Simulation summary

When an O atom (bonded to 3 In; 3.12 Å from the defect) at interstitial H (charge -1; as a hydroxyl; nearest metals Ga at 2.4 Å, In at 2.6 Å, Ga at 2.7 Å, Zn at 2.8 Å and In at 3.3 Å) in amorphous InGaZnO4 (a-InGaZnO4) is calculated with DFT (r2SCAN) (remark: not checked against measurements; a learned potential made the glass; it may ionize in a larger cell; metals trap two of the electrons, and in HSE06 such forms are almost never as stable as charge +1; without the cell's charged background, about 0.2 eV higher per unit of positive charge; with the core hole its sign may differ), the initial-state oxygen 1s core-electron binding energy minus its mean value in the film without defects is -0.49 eV and the change in the atom's initial-state O 1s binding energy on introducing the defect is 0.03 eV.
We ran DFT (r2SCAN) on H at an interstitial site in amorphous Ga-Zn oxide (Ga:Zn = 1:5 at. ratio) (150-atom sample no. 6, Fermi level at the conduction band minimum, against ½H2) (remark: a learned potential made the glass; not checked against measurements; includes a lasting rearrangement of the glass) and found that its E_form at the most stable site (OH beside 2 trapped e⁻, q = -1) is 0.61 eV.
We ran DFT (r2SCAN) on substitutional Ni on the Ta site (NiTa) in hexagonal tantalum silicide TaSi2 (space group P6222, no. 180) (remark: not checked against measurements) and found that its dissolution energy of Ni with elemental bulk Ni and Ta as reference states is 2.47 eV.
When HCl/a-HfO2 (coverage 2.5 nm⁻², clean starting surface) (1.20 nm² cell) is calculated with r²SCAN+rVV10 (remark: a rebuilt layer, which a real surface needn't reach; one patch of a glass that a learned potential made), the initial-state mean Bader charge of the surface oxygen atoms that go on to bond 1 added H is -1.28 e, the mean net atomic charge (Bader) after modification, surface O with 1 added H neighbours is -1.30 e, the mean d(O–Hf) of intact back bonds, pre-modification, surface O receiving 1 added H is 1.979 Å and the dbb(O–Hf), mean over intact back bonds, after modification, surface O bonded to 1 added H is 2.156 Å.